Simulation summary

the aqueous cleavage of the Si-O bond of Si(CH3)3-OSiH3 (a cluster model of a low-k organosilicate) by NH2OH (by its O) (3 further explicit waters, etchant at 1 mol/L, associative path) was studied in ωB97M-V/SMD//B3LYP-D4 (remark: this method missed its lab check; the change with temperature is unreliable), where its largest free energy barrier at 80 °C measured from the reactants or any preceding minimum equals 119.0 kJ/mol and its log10 of the pseudo-first-order Eyring rate constant per bond in s⁻¹ at 80 °C and 1 mol/L etchant equals -4.7.
Within ωB97M-V/SMD//B3LYP-D4, F⁻-induced Si–N bond scission in Si(NH2)2F-NHSiH3 (a cluster representing silicon nitride) in water (plus 6 explicit H2O, etchant conc. 1 M, proceeding associatively) (remark: this method missed its lab check; the change with temperature is unreliable; probably overstates the barrier, as another protonated group would leave first; ωB97M-V's Si-N barriers are far below those from measured etch rates) is found to have a largest free energy barrier at 80 °C measured from the reactants or any preceding minimum of 65.9 kJ/mol and a log10 of the pseudo-first-order Eyring rate constant per bond in s⁻¹ at 80 °C and 1 mol/L etchant of 3.1.
hydrolysis of the Si–Sn bond in the SiGeSn cluster model SiH3-SnH3 by H2O in aqueous solution (3 additional explicit water molecules, pure water, direct pathway without an adduct) was studied in ωB97M-V/SMD//B3LYP-D4 (remark: this method missed its lab check; the change with temperature is unreliable), where its largest free energy barrier at 80 °C measured from the reactants or any preceding minimum equals 83.4 kJ/mol, its log10 of the per-bond transition state theory rate in s⁻¹ at 80 °C in pure H2O equals 0.5, its largest free energy barrier at 160 °C measured from the reactants or any preceding minimum equals 93.7 kJ/mol and its log10 of the per-bond transition state theory rate in s⁻¹ at 160 °C in pure H2O equals 1.7.
Within ωB97M-V/SMD//B3LYP-D4, the aqueous cleavage of the B-O bond of [B(OH)3-OSiH3]⁻ (a cluster model of borosilicate glass) by water (helped by H3PO4) (3 additional explicit water molecules, 1 M etchant, dissociative pathway) (remark: this method missed its lab check; the change with temperature is unreliable) is found to have a largest free energy barrier at 80 °C measured from the reactants or any preceding minimum of 42.7 kJ/mol, a log10 of the pseudo-first-order Eyring rate constant per bond in s⁻¹ at 80 °C and 1 mol/L etchant of 6.6, a largest free energy barrier at 160 °C measured from the reactants or any preceding minimum of 44.4 kJ/mol and a log10 of the pseudo-first-order Eyring rate constant per bond in s⁻¹ at 160 °C and 1 mol/L etchant of 7.6.
Within ωB97M-V/SMD//B3LYP-D4, hydrolysis of the Si–O bond in the SiO2 cluster model Si(OH)3-OSi(OH)F2 by H2O in aqueous solution (neat H₂O, associative path, 3 added explicit H₂O) (remark: this method missed its lab check; the change with temperature is unreliable) is found to have a largest free energy barrier at 80 °C measured from the reactants or any preceding minimum of 79.5 kJ/mol, a log10 of the per-bond transition state theory rate in s⁻¹ at 80 °C in pure H2O of 1.1, a largest free energy barrier at 160 °C measured from the reactants or any preceding minimum of 96.6 kJ/mol and a log10 of the per-bond transition state theory rate in s⁻¹ at 160 °C in pure H2O of 1.3.
Ga-O bond breaking by HF(aq) in Ga2O3 modeled as a Ga(OH)2(H2O)-OGa(OH)2(H2O) cluster (3 extra explicit H2O, [etchant] = 1 M, incoming ligand coordinates to the metal first) was studied in ωB97M-V/SMD//B3LYP-D4 (remark: this method missed its lab check; the change with temperature is unreliable; the metal has fewer neighbors than in many solids, so may react far more easily than its film; the metal may hold too few waters; ωB97M-V's barriers on metals are below measured ones; forms with a further bridge, which can be much lower, were left out), where its largest free energy barrier at 80 °C measured from the reactants or any preceding minimum equals 36.7 kJ/mol and its log10 of the pseudo-first-order Eyring rate constant per bond in s⁻¹ at 80 °C and 1 mol/L etchant equals 7.4.
NH3-promoted Si–C hydrolysis in water of SiF3-CH3 (a cluster model of low-k organosilicate glass) (plus 3 explicit H2O, etchant conc. 1 M, proceeding associatively) was studied in ωB97M-V/SMD//B3LYP-D4 (remark: this method missed its lab check; the change with temperature is unreliable), where its largest free energy barrier at 80 °C measured from the reactants or any preceding minimum equals 144.8 kJ/mol and its log10 of the pseudo-first-order Eyring rate constant per bond in s⁻¹ at 80 °C and 1 mol/L etchant equals -8.5.
the aqueous cleavage of the Si-N bond of Si(NH2)2F-NHSiH3 (a cluster model of silicon nitride) by OH⁻ (1 further explicit water, etchant at 1 mol/L, associative path) was studied in ωB97M-V/SMD//B3LYP-D4 (remark: this method missed its lab check; the change with temperature is unreliable; with so few waters the separated reactants lie too high, so the etchant seems too reactive; ωB97M-V's Si-N barriers are far below those from measured etch rates), where its largest free energy barrier at 80 °C measured from the reactants or any preceding minimum equals 46.7 kJ/mol and its log10 of the pseudo-first-order Eyring rate constant per bond in s⁻¹ at 80 °C and 1 mol/L etchant equals 6.0.